Simulation summary

compound  space group  system  theory  remark  largest single-site spin moment (m_max) [μB]
Ba2FeNbO6 (BFN)  #225  -  SCAN0  not the ground state  4.305
InMnI3  -  (110)-cut slab, about 8 Å thick (on the ordered crystal's own axes), with Cl for the outermost I  HSE  doubtful: the result may have an error that comes from the set-up or the analysis  4.354
TiMn2O6 (10-10) surface  #162  16.5 Å film  HSE  not the ground state  2.701
KFeCl4 (potassium tetrachloridoferrate(III))  #14  (001) surface, 14.6 Å film  r²SCAN  -  3.900
scrutinyite-type stannic oxide  -  Ru_{Sn} center, 1 in 8  mBEEF  doubtful: differences from other cells or methods may come from unequal k-meshes, smearings or other settings  1.538
SrCr4Se8  #166  -  HSE  -  3.029
PrBi2O4I  #123  -  HSE  -  1.922
MnBiO4  I41/amd  (110) surface, 5.1 Å film  DFT-LDA  -  1.760
CuV2F12  P-1  sheet, 1 layer  r2SCAN+D3(BJ)  -  0.795
HoVO4  I41/amd  (110) surface, 5.0 Å film  r²SCAN  -  3.925
MgLa2MnO6  #148  -  HISS  -  2.740
Cs4RhO4  I4/m  (100) surface, 8.6 Å film  HSE  not the ground state  1.503
Gd5V2O12  C2  -  GGA-PBEsol  -  6.865
KUF6  R-3  (11-20) surface, 7.7 Å film  HSE  -  0.845
In2Ga3Al2P7  #160  Ge_{Al} center (site 1 of 2), 16.7% Ge  TPSSh  -  0.126
NiGeO3 (11-20) surface  #148  7.4 Å film  HSE  -  1.746
Cs2RuF2IBr3  #42  -  r²SCAN  -  1.646
CmO  #225  -  HSE  not the ground state  6.489
KMnCl3 (potassium manganese trichloride)  #127  (100) surface, 3.4 Å film  BEEF-vdW  not the ground state  4.453
Han purple (BaCuSi2O6)  #139  -  r2SCAN+D4  -  0.680
Mg2Cd2S3Te  #160  neutral Vac_{Cd} center (site 1 of 2), 32-atom cell  DFT-LDA  -  0.000
FeCl4 (iron(IV) chloride)  #65  -  BEEF-vdW  -  2.895
Mo2VSe5Te  -  sheet  GGA-PBEsol  doubtful: the moment doesn't fit the electron count, so bands are partly filled on this k-mesh  0.614
reidite (ZrSiO4)  I41/a  Ru substituting for Zr, 1 in 4  r²SCAN  doubtful  1.350